{"formula": "InRu2Sm3", "sg": "Cmcm", "xc": "rev-vdW-DF2", "remark": "4f moments left out", "net magnetization [Bohr magnetons per atom]": 0.00}
{"formula": "Sn2Zn7K2As8", "sg": "P-4m2", "xc": "r2SCAN+rVV10", "net magnetization [Bohr magnetons per atom]": 0.00}
{"formula": "Zn4CuYSr3Na2Si5", "sg": "R3m", "xc": "r2SCAN+rVV10", "bulk modulus K [GPa]": 46}
{"formula": "Sn6Ni6Li5Na (101) surface", "sg": "P2_1/m", "case": "spin-restricted", "xc": "r²SCAN", "work function [eV]": 3.31}
{"formula": "TaRhTe2", "sg": "P2/c", "xc": "r²SCAN", "ΔEf [eV per atom]": -0.43}
{"formula": "AlMgLiSi3As6", "sg": "Cc", "xc": "r²SCAN", "calculated bandgap [eV]": 1.27}
{"formula": "Cd2Ti3B4", "sg": "P-3m1", "xc": "r²SCAN", "ρ_calc [g/cm³]": 6.22, "decomposition energy ΔEd (compound minus competing phases) [meV per atom]": 18, "cohesive energy [eV per atom]": 5.30, "density of states at the Fermi energy [per eV per atom]": 0.23}
{"formula": "Zn2MgTeSe2", "sg": "I-4m2", "xc": "r2SCAN+rVV10", "ρ_calc [g/cm³]": 4.78, "decomposition energy ΔEd (compound minus competing phases) [meV per atom]": 32, "cohesive energy [eV per atom]": 3.10}
{"formula": "VSbO5 (201) surface", "sg": "P2_12_12_1", "xc": "r2SCAN+rVV10", "E_vac − E_CBM (semilocal DFT) [eV]": 6.72, "semilocal IP [eV]": 9.47}
{"formula": "Ti4HfN4", "sg": "I4/m", "xc": "r²SCAN", "shear modulus G [GPa]": 141, "tensile modulus [GPa]": 355}
{"formula": "CrB-type NiB (111) surface", "xc": "the study of adsorption in HSE06 (starting from r2SCAN's structures)", "energy of hydrogen adsorption with the Heyd–Scuseria–Ernzerhof (HSE06) functional [eV]": -0.46, "energy of sulfur adsorption with the Heyd–Scuseria–Ernzerhof (HSE06) functional [eV]": -1.23, "E_ads(H) − E_ads(S) (HSE06) [eV]": 0.77}
{"formula": "Sn2Ga14Mg12Se21S14", "sg": "P-3", "xc": "HSE06+D3", "calculated bandgap [eV]": 0.76}
{"formula": "Zr12Li25CN23", "sg": "Cm", "xc": "r²SCAN", "calculated bandgap [eV]": 1.84}
{"formula": "Ca2MgC3N6", "sg": "R-3c", "xc": "r2SCAN+rVV10", "ΔEf [eV per atom]": -0.95}
{"formula": "GeAs", "sg": "P-6m2", "xc": "vdW-DF-cx", "net magnetization [Bohr magnetons per atom]": 0.00}
{"formula": "Hf4AsN4Te", "sg": "Pmmm", "xc": "r²SCAN", "ρ_calc [g/cm³]": 8.74, "cohesive energy [eV per atom]": 6.52, "density of states at the Fermi energy [per eV per atom]": 0.19}